Simulation summary

compound & system & theory & remark & result \\
\hline
adsorbed zinc cluster of 5 atoms on the clean Ti-terminated TiN(111) surface & lowest in energy among the heaped or upright isomers & PBEsol & the slab's magnetism may be an artefact & shortest Zn-Zn distance in the cluster 2.48 Å; shortest bond length to surface Ti 2.54 Å; net Bader charge of the cluster -1.91 e; sum of the Hirshfeld spin moments of the cluster atoms 0.0 μB; cluster–substrate binding energy excluding the relaxation of the detached cluster (positive = bound) 7.75 eV \\
supported Zn_6 cluster on a single layer of WSe₂ & most favorable lying-down configuration & r²SCAN+rVV10 & - & shortest Zn-Zn distance in the cluster 2.53 Å; shortest bond length to surface Se 3.06 Å; net Bader charge of the cluster 0.35 e; sum of the Hirshfeld spin moments of the cluster atoms 0.0 μB; cluster–substrate binding energy excluding the relaxation of the detached cluster (positive = bound) 1.81 eV \\
a 4-atom Zn cluster on Si(111), with one H on each top Si atom & lowest flat-lying form & r²SCAN+rVV10 & - & shortest Zn-Zn distance in the cluster 2.61 Å; shortest bond length to surface H 2.31 Å; net Bader charge of the cluster 0.16 e; sum of the Hirshfeld spin moments of the cluster atoms 0.0 μB; cluster–substrate binding energy excluding the relaxation of the detached cluster (positive = bound) 0.73 eV \\
6-atom zinc nucleus on the clean α-Al₂O₃(0001) surface & most favorable lying-down configuration & r²SCAN+rVV10 & the flat form isn't level & shortest Zn-Zn distance in the cluster 2.51 Å; shortest bond length to surface O 2.19 Å; net Bader charge of the cluster 0.40 e; sum of the Hirshfeld spin moments of the cluster atoms 0.0 μB; cluster–substrate binding energy excluding the relaxation of the detached cluster (positive = bound) 5.40 eV \\
Zn4 cluster adsorbed on clean AlN(101̄0) & most favorable lying-down configuration & r²SCAN+rVV10 & - & shortest Zn-Zn distance in the cluster 2.42 Å; shortest bond length to surface N 1.99 Å; net Bader charge of the cluster 0.45 e; sum of the Hirshfeld spin moments of the cluster atoms 0.4 μB; cluster–substrate binding energy excluding the relaxation of the detached cluster (positive = bound) 4.18 eV \\